Computed values

## AsSeCl (space group P21/c)
HSE06 results
calculated band gap: 2.4 eV

## Pd5Cu2In (space group P4/mmm, #123)
r²SCAN results
density: 11.00 g/cm³
cohesive energy: 4.14 eV/atom
states at Fermi level: 0.468 per eV per atom

## Cu2MgAl3PS5 (space group P-4), carriers: both
HSE06 with spin-orbit coupling where it matters, at 300 K results
density-of-states mass of the electrons in HSE06: 0.59 mₑ
density-of-states mass of the holes in HSE06: 5.71 mₑ

## Ta5Si3B (space group P63/mcm, #193)
r²SCAN results
formation energy: -0.7 eV per atom

## Y6Mg23 (space group Fm-3m, #225)
r²SCAN results
shear modulus: 23 GPa
Young's modulus: 59 GPa

## LiCd2Zn2AlS6 (space group I-42d), P on S's site
r²SCAN+rVV10, against HSE06's band edges results
defect's deepest level, from the nearer band edge: 1.25 eV
defect's acceptor level, above the valence-band top: 1.25 eV
defect's classical barrier to capture: 2.00 eV
peak energy of the acceptor's emission: 1.74 eV

## Mg2BeB5(0001) surface (space group R-3m, #166), slab: large
RPBE results
adsorption energy of OH by RPBE: -1.63 eV

## Y2NiSi (space group Amm2, #38)
r²SCAN results
formation energy: -0.7 eV per atom

## K2Ba3Mg2H12 (space group R-3m, #166)
a fit to the RPA's screening (on r²SCAN's bands) results
inverse range of the screening: 1.17 Å⁻¹

## A15 Zr3Au (space group Pm-3n), (111) surface
r²SCAN results
work function: 3.4 eV

## Rb2Lu2Ti3O10 (space group Pbca)
r²SCAN results
bulk modulus: 94 GPa

## Zn15Sn8RuO32 (space group C2/m)
r²SCANh results
volume: 12 Å³ per atom

## Tl15Sr16AuBr32Cl16 (space group P1, #1)
HSE06 results
calculated band gap: 4.4 eV

## RuIr3Te8(0001) surface (space group P-3m1, #164)
r²SCAN results
surface energy: 0.2 J/m²

## W2Fe3Si (space group P63/mmc, #194)
r²SCAN results
volume: 13 Å³ per atom

## NaLa2S3 (space group P-3m1, #164)
r²SCAN results
magnetic moment: 0.0 μB per atom

## Ba3SbTe (space group P3m1, #156)
vdW-DF3-opt2 results
density: 4.25 g/cm³
energy above competing phases: 183 meV/atom
states at Fermi level: 0.53 per eV per atom

## Sr2PbHfSi2O10 (space group P-1)
r²SCAN results
density: 5.94 g/cm³
energy above competing phases: 9 meV/atom
cohesive energy: 6.09 eV/atom

## AgPd7O12 (space group P2/m)
r²SCAN results
volume: 11 Å³ per atom

## Ac4O5Te (space group P-3m1, #164)
r²SCAN results
bulk modulus: 94 GPa

## Ag2AuF (space group R3m, #160)
r²SCAN results
formation energy: -0.6 eV per atom

## TlCdClF2 (space group P4mm, #99)
r²SCAN+rVV10 results
volume: 21 Å³ per atom

## AgHf3S6 (space group P-31m, #162), element: Ag, temperature: 600, vacancies: 0
PET-MAD corrected by r²SCAN+rVV10, by classical dynamics results
log tracer diffusion coefficient of Ag (or its upper limit) at 600 K in the perfect crystal: -6.21 log₁₀ of cm²/s
activation energy of Ag's diffusion in the perfect crystal, in dynamics under a potential corrected by DFT: 0.46 eV

## TiRu3Al2 (space group P-3m1, #164)
r²SCAN results
magnetic moment: 0.0 μB per atom

## Rb2Ti2Nb5O10 (space group I4/mmm, #139)
r²SCAN results
formation energy: -2.5 eV per atom

## Ti5Si4(110) surface (space group P41212, #92)
r²SCAN results
remark: on (110), next to Si and Ti
energy of H2's fragments side by side in r2SCAN: -1.40 eV

## Co2IrPd6Pt (space group P4/mmm, #123)
r²SCAN results
formation energy: 0.0 eV per atom

## ZnAl2SiN4 (space group Pc, #7)
r²SCAN results
magnetic moment: 0.0 μB per atom

## Ti3MoN4 (space group Cmmm, #65)
r²SCAN results
shear modulus: 181 GPa
Young's modulus: 455 GPa

## Ta7Si5As6Se (space group P-4m2, #115)
r²SCAN results
density: 10.32 g/cm³
energy above competing phases: 63 meV/atom
cohesive energy: 5.73 eV/atom
states at Fermi level: 0.24 per eV per atom

## LaCoN (space group P42/mmc, #131)
r²SCAN results
shear modulus: 56 GPa
Young's modulus: 147 GPa

## RbPd2Ge2 (space group I4/mmm, #139)
r²SCAN+rVV10 results
magnetic moment: 0.0 μB per atom